Calculated properties

Crystal  Space group  Case  Functional  Remark  Result
Cu2B2S2TeSe  C2  -  DFT (PBEsol)  doubtful  hole mass (harmonic mean over directions) 0.401 m_e
Te2SeO7  Pmn21  nanosheet, 1-layer slab  rVV10  -  hole mass (harmonic mean over directions) 2.335 m_e
MgTaVO6  Cm  -  rSCAN  -  hole mass (harmonic mean over directions) 2.095 m_e
B2CS  I-42d  -  MVS  -  hole mass (harmonic mean over directions) 0.314 m_e
CuSO4  P21/m  sheet, 3 layers  r2SCAN+D4  not the ground state; doubtful  hole mass (harmonic mean over directions) 3.304 m_e
BaPb2Nb2O8  R3m  -  DFT (PBEsol)  -  hole mass (harmonic mean over directions) 1.095 m_e
Cs6Ag3AuI2  C2  -  hybrid DFT (HSE06)  doubtful  hole mass (harmonic mean over directions) 1.084 m_e
BaSrCa4O6  C2/m  -  DFT (r2SCAN)  -  hole mass (harmonic mean over directions) 1.012 m_e; energy of mixing from SrCa2O3 and BaCa2O3 in the P-3m1 structure 7.902 meV/atom
Hf2S3Se  P21/m  -  rVV10  -  hole mass (harmonic mean over directions) 0.412 m_e; shear modulus (Hill average) 24.57 GPa; Young's modulus (Hill average) 60.66 GPa; Poisson's ratio (Hill average) 0.234
ZrMoWO8  Cc  -  MS0  doubtful  hole mass (harmonic mean over directions) 2.209 m_e
ReSeTe  P-1  nanosheet, 2 ML  rVV10  -  hole mass (harmonic mean over directions) 1.048 m_e
Sn2PtSe4S2  C2/m  -  r2SCAN+D3(BJ)  -  hole mass (harmonic mean over directions) 0.617 m_e; energy of mixing from Sn2PtS6 and Sn2PtSe6 in the C2/m structure 25.73 meV/atom
rhombohedral Bi2Te3  R-3m  sheet, 3 layers  r2SCAN+D3(BJ)  -  hole mass (harmonic mean over directions) 0.420 m_e
SrCaGe4O10  P1  -  DFT (PBEsol)  -  hole mass (harmonic mean over directions) 2.717 m_e; median energy of the optical transitions 9.498 eV; energy of mixing from CaGe2O5 and SrGe2O5 in the P-1 structure 1.493 meV/atom
RbLiBr2  Immm  -  r2SCAN+D3(BJ)  doubtful  hole mass (harmonic mean over directions) 1.152 m_e
Sr2CaP4  Fdd2  -  DFT (PBEsol)  -  hole mass (harmonic mean over directions) 1.129 m_e
InTe (indium monotelluride)  R-3m  nanosheet, 2 ML  rVV10  -  hole mass (harmonic mean over directions) 1.136 m_e
perovskite YGaO3  -  -  DFT (PBEsol)  -  hole mass (harmonic mean over directions) 1.131 m_e
Ga4B2N4AsP  Cm  -  hybrid DFT (HSE06)  doubtful  hole mass (harmonic mean over directions) 0.326 m_e
Pb8S2TeSe5  I4/mmm  -  DFT (r2SCAN)  -  hole mass (harmonic mean over directions) 0.149 m_e; energy of mixing from Pb4STe3 and Pb4SSe3 in the P4/mmm structure 8.230 meV/atom
LaAuPH  P3m1  -  DFT (PBEsol)  doubtful: the gap is so narrow that the bands may be inverted  hole mass (harmonic mean over directions) 0.112 m_e
CaZrNbVO8  I-4m2  -  DFT (PBEsol)  doubtful  hole mass (harmonic mean over directions) 6.606 m_e
Li2AgAsS4  I-42m  -  r2SCAN+rVV10  -  hole mass (harmonic mean over directions) 1.238 m_e
Cd4MgS3Se2  Cm  -  DFT (r2SCAN)  -  hole mass (harmonic mean over directions) 0.410 m_e